Compound & System & Theory & Remark & Arrhenius activation energy of molecular desorption (250 °C) [eV] & Log10 of the rate constant of molecular desorption in s⁻¹ (150 °C) & Log10 of the rate constant of molecular desorption in s⁻¹ (250 °C) & Log10 of the rate constant of molecular desorption in s⁻¹ (350 °C) & Log10 of the rate constant of molecular desorption in s⁻¹ (450 °C) \\
\hline
methylated amorphous SiO2 (a model of SiOCH), with 2.8 Si-CH3 and 1.4 OH per nm² & p-toluidine adsorbed, 1.45 nm² cell & transition-state theory on ωB97M-V//r2SCAN+rVV10 & not checked against measurements; one patch of a glass that a learned potential made; the slab may have a lower form & 0.99 & 6.5 & 8.8 & 10.3 & 11.4 \\